Calculated properties

compound	symmetry	system	method	remark	result
RbNa2TaSe4	I-42m	Br substituting for Se, 1 in 16	PBEsol	doubtful: the moment doesn't fit the electron count, so bands are partly filled on this k-mesh	net magnetic moment of the simulation cell (spin only) 0.750 μ_B; max. atomic spin moment ms 0.354 μ_B
monoclinic K2NaGa3Te6	C2/m	-	OFR2	doubtful: it includes the strain energy of another functional's geometry	energy of mixing ΔE_mix (reference states: NaGaTe2 and KGaTe2, both in space group R-3m) 5.072 meV per atom
MnZnF4	Pnc2	neutral Mn interstitial, 24-atom cell	LDA	not the ground state	net magnetic moment of the simulation cell (spin only) 25 μ_B; max. atomic spin moment ms 4.887 μ_B
orthorhombic tungsten diphosphide	-	lithium-for-tungsten substitution (LiW), 1 in 12	vdW-DF-cx	doubtful: it includes the strain energy of another functional's geometry	substitution energy E_sub 1.5 eV
tetragonal Sr2Ag4In3Al	P-4m2	neutral aluminum-on-silver antisite (AlAg) (site 3 of 3), 30-atom cell	optB88-vdW	-	density of states within about 0.4 eV of the Fermi energy 0.490 states/eV per atom
trigonal ZrTiWTe6	P312	-	HSE06	doubtful: it includes the strain energy of another functional's geometry	E_f -0.5 eV atom⁻¹
tetragonal CaRhSb2	P4/nmm	(100) surface plane, 8.6 Å film	PBEsol	doubtful	density of states within about 0.2 eV of the Fermi energy 0.294 states/eV per atom
tetragonal ZrAg2	I4/mmm	-	r2SCAN+SOC	-	E_f 0.0 eV atom⁻¹
monoclinic Pt5P2	C2/c	nickel-for-platinum substitution (NiPt) (site 3 of 3), 10% Ni	r2SCAN	-	unit-cell edge length a 10.80 Å; unit-cell parameter b 5.394 Å; lattice constant c 7.376 Å; mean distance between the dopant and its 10 nearest neighbours 2.670 Å; relative change in volume per atom -2.130 %
Mg3SSe2	Immm	(100) surface, 3.8 Å film	PBEsol	-	calculated smallest direct gap 2.010 eV
orthorhombic Mg5Rh6Cu	Immm	-	PBEsol	-	ΘD (elastic) 396.5 K
rhombohedral Cu2ZnO4	R3m	neutral missing copper atom (VCu) (6-fold site), 28-atom cell	GAM	-	density of states within about 0.4 eV of the Fermi energy 0.837 states/eV per atom